r²SCAN+rVV10 run on non-crystalline InGaZnO4, reaction Ga-O + H2 → Ga-H + H-O of one molecule with one Ga-O bond, at one 1.84 Å bond picked for a low product, with the attacked Ga bonded to 4 O, and the leaving O to 2 Ga and 1 Zn at angles of 89° and 96° to the bond, in the product (remark: a learned potential made the glass; other bonds change too; reducing the cations instead may be far more favourable) finished: Bader atomic charge Q of the attacked gallium centre = 1.66 e, Bader charge on the leaving O atom = -1.32 e, Bader charge q of the attacking H from the incoming molecule = -0.35 e, net Bader charge on the transferring H = 0.63 e